Within transition-state theory on HSE06-D3(BJ)//r2SCAN+rVV10, MoO2Cl2 adsorbed on a full inhibitor layer of butanethiol (bound by BuSH + F* → C4H9S* + HF; 4.2 per nm²) on amorphous HfO2 surface with 6.7 F atoms per nm² (lateral cell area 1.19 nm², under 10 Pa of gas) (remark: not checked against measurements; one patch of a glass that a learned potential made; the slab has a lower form; with estimated vibrations) is found to have a log10 of the equilibrium fractional coverage by the intact molecule, ignoring reactions (400 °C) of -5.5. The reaction [C6H5N]H* + NiCp2 → [C6H5N]Ni(C5H5)* + CpH (NiCp2 = bis(cyclopentadienyl)nickel) at a full inhibitor layer of aniline (bound by aniline → C6H6N* + ½ H2; 4.5 per nm²), less one molecule per cell, on bare (100) face of TiN (supercell area of 1.78 nm²) was studied in r2SCAN+rVV10 (remark: not checked against measurements; a spectator ligand has slipped on or left its metal), where its transition-state energy (relative to the separated reactants) equals 2.17 eV, its activation barrier (from the adsorbed state) equals 2.86 eV and its reaction energy (from the separated reactants to the adsorbed products) equals 1.73 eV.